Computed values

With PBEsol ΔSCF on r²SCAN geometries, we obtain for Re replacing Ga in GaAs (gallium arsenide) (charge 0, atom: As with 1 Re at 2.40 Å and 3 Ga at 2.48 Å, 2.4 Å from the defect) (remark: such values missed their lab check; one k-point can split like atoms by about 0.3 eV) a core-level As 3d binding-energy shift (relative to the perfect crystal) of -0.09 eV. Calculations on Si replacing Al next to a H interstitial defect in AlAs (aluminum arsenide) (charge 0, atom: As with 1 Si at 2.39 Å and 3 Al at 2.47 Å, 2.4 Å from the defect) with HSE06 ΔSCF on r²SCAN geometries (remark: such values missed their lab check; one k-point can split like atoms by about 0.3 eV) yield a core-level As 3d binding-energy shift (relative to the perfect crystal) of 0.25 eV.